* amorphous mixed oxide of indium, gallium and zinc in the atomic proportions 2:1:1, O atom (bonded to 3 In and 1 Zn; 2.87 Å from the defect) at interstitial H (charge -1; as a hydroxyl; nearest metals In at 2.5 Å, Zn at 2.5 Å, In at 2.6 Å, In at 2.6 Å and Zn at 2.7 Å): HSE06 on r²SCAN geometries (remark: such values missed their lab check; a learned potential made the glass; metals trap two of the electrons, and in HSE06 such forms are almost never as stable as charge +1) ¹⁷O C_Q 3.06 MHz
* low-density amorphous structure of InGaZnO4 at 5.24 grams per cubic centimetre, O atom (bonded to 1 In and 3 Zn; 3.14 Å from the defect) at an O vacancy holding one H (charge +1; as H on metal; the missing O was bonded to 2 In and 2 Zn; nearest metals Zn at 1.7 Å, In at 2.3 Å, Zn at 2.4 Å, In at 2.8 Å and Zn at 4.3 Å): LAK on r²SCAN geometries (remark: such values missed their lab check; a learned potential made the glass; includes a lasting rearrangement of the glass) ¹⁷O C_Q 2.87 MHz
* a-InZnO (In:Zn = 1:1), O atom (bonded to 2 In and 2 Zn; 3.27 Å from the defect) (the lower in coupling of 2 such) at an O vacancy holding one H (charge +1; as H on metal; the missing O was bonded to 3 In and 1 Zn; nearest metals In at 2.0 Å, In at 2.3 Å, In at 2.5 Å, Zn at 2.6 Å and Zn at 2.6 Å): HSE06 on r²SCAN geometries (remark: such values missed their lab check; a learned potential made the glass; the sign means little, as η is near 1) ¹⁷O C_Q 1.83 MHz
* amorphous In2O3, O atom (bonded to 4 In at 2.18 to 2.28 Å), defect-free, quenched sample 2: r²SCAN (remark: such values missed their lab check; a learned potential made the glass) ¹⁷O C_Q 1.00 MHz, asymmetry parameter η of the electric field gradient tensor 0.76
* a-GaZnO (Ga:Zn = 5:1), O atom (bonded to 2 Ga and 1 Zn at 1.82 to 2.00 Å), defect-free, quenched sample 1: HSE06 on r²SCAN geometries (remark: such values missed their lab check; a learned potential made the glass) ¹⁷O C_Q 5.62 MHz
* amorphous mixed oxide of indium, gallium and zinc in the atomic proportions 5:1:3, O atom (bonded to 1 In, 1 Ga and 1 Zn; 3.04 Å from the defect) at interstitial H (charge +1; as a hydroxyl; nearest metals In at 2.5 Å, In at 2.6 Å, In at 2.7 Å, In at 2.7 Å and In at 3.0 Å): r²SCAN (remark: such values missed their lab check; a learned potential made the glass; the sign means little, as η is near 1) ¹⁷O C_Q 3.43 MHz, asymmetry parameter η of the electric field gradient tensor 0.92
* amorphous mixed oxide of indium, gallium and zinc in the atomic proportions 1:2:1, O atom (bonded to 1 In, 1 Ga and 1 Zn; 3.73 Å from the defect) at interstitial H (charge +1; as a hydroxyl; nearest metals Ga at 2.4 Å, Ga at 2.4 Å, Zn at 2.4 Å, Ga at 2.7 Å and Zn at 2.8 Å): HSE06 on r²SCAN geometries (remark: such values missed their lab check; a learned potential made the glass) ¹⁷O C_Q 5.81 MHz
* amorphous In-Ga-Zn oxide (In:Ga:Zn = 3:1:1), O atom (bonded to 2 In and 1 Zn at 1.95 to 2.12 Å), defect-free, quenched sample 4: r²SCAN with semicore states (remark: such values missed their lab check; a learned potential made the glass) ¹⁷O C_Q 5.04 MHz
* amorphous In-Ga-Zn oxide (In:Ga:Zn = 5:1:6), O atom (bonded to 2 In, 1 Ga and 1 Zn; 3.13 Å from the defect) at interstitial H (charge -1; as a hydroxyl; nearest metals Zn at 2.4 Å, Zn at 2.5 Å, In at 2.6 Å, In at 2.6 Å and In at 3.1 Å): HSE06 on r²SCAN geometries (remark: such values missed their lab check; a learned potential made the glass; it may ionize in a larger cell; metals trap two of the electrons, and in HSE06 such forms are almost never as stable as charge +1; includes a lasting rearrangement of the glass) ¹⁷O C_Q 2.34 MHz
* amorphous mixed oxide of indium, gallium and zinc in the atomic proportions 3:1:2, O atom (bonded to 2 Ga and 1 Zn; 3.36 Å from the defect) at interstitial H (charge +1; as a hydroxyl; nearest metals Zn at 2.5 Å, In at 2.5 Å, Zn at 2.7 Å, In at 2.8 Å and Ga at 3.5 Å): HSE06 on r²SCAN geometries (remark: such values missed their lab check; a learned potential made the glass; includes a lasting rearrangement of the glass) ¹⁷O C_Q 3.29 MHz
* amorphous mixed oxide of indium, gallium and zinc in the atomic proportions 1:4:1, O atom (bonded to 1 In and 2 Ga at 1.87 to 2.08 Å), defect-free, quenched sample 2: r²SCAN (remark: such values missed their lab check; a learned potential made the glass) ¹⁷O C_Q 5.59 MHz, asymmetry parameter η of the electric field gradient tensor 0.58
* amorphous In-Ga-Zn oxide (In:Ga:Zn = 1:3:2), O atom (bonded to 1 In, 1 Ga and 1 Zn; 2.87 Å from the defect) at interstitial H (charge -1; as a hydroxyl; nearest metals Ga at 2.4 Å, Zn at 2.6 Å, In at 2.9 Å, Zn at 3.0 Å and Zn at 3.0 Å): HSE06 on r²SCAN geometries (remark: such values missed their lab check; a learned potential made the glass; metals trap two of the electrons, and in HSE06 such forms are almost never as stable as charge +1; includes a lasting rearrangement of the glass) ¹⁷O C_Q 2.77 MHz
* a-GaZnO (Ga:Zn = 1:2), O atom (bonded to 2 Ga and 2 Zn; 3.39 Å from the defect) (the higher in coupling of 2 such) at an O vacancy holding one H (charge -1; as H on metal; the missing O was bonded to 2 Ga and 1 Zn; nearest metals Ga at 1.6 Å, Ga at 1.7 Å, Zn at 2.1 Å, Zn at 2.6 Å and Zn at 3.5 Å): HSE06 on r²SCAN geometries (remark: such values missed their lab check; a learned potential made the glass; metals trap two of the electrons, and in HSE06 such forms are almost never as stable as charge +1) ¹⁷O C_Q 2.98 MHz
* amorphous mixed oxide of indium, gallium and zinc in the atomic proportions 10:1:1, O atom (bonded to 4 In; 3.93 Å from the defect) at interstitial H (charge +1; as a hydroxyl; nearest metals In at 2.5 Å, In at 2.7 Å, Ga at 2.7 Å, In at 2.8 Å and In at 2.9 Å): LAK on r²SCAN geometries (remark: such values missed their lab check; a learned potential made the glass; includes a lasting rearrangement of the glass) ¹⁷O C_Q 1.53 MHz
* a-InZnO (In:Zn = 1:3), O atom (bonded to 2 In and 2 Zn; 3.22 Å from the defect) at an O vacancy holding one H (charge +1; as H on metal; the missing O was bonded to 1 In and 3 Zn; nearest metals Zn at 1.9 Å, In at 2.1 Å, Zn at 2.3 Å, Zn at 2.8 Å and Zn at 3.2 Å): r²SCAN (remark: such values missed their lab check; a learned potential made the glass) ¹⁷O C_Q -2.83 MHz, asymmetry parameter η of the electric field gradient tensor 0.65
* amorphous mixed oxide of indium, gallium and zinc in the atomic proportions 2:2:1, O atom (bonded to 1 In, 1 Ga and 2 Zn at 1.96 to 2.11 Å), defect-free, quenched sample 7: r²SCAN (remark: such values missed their lab check; a learned potential made the glass) ¹⁷O C_Q -1.58 MHz, asymmetry parameter η of the electric field gradient tensor 0.82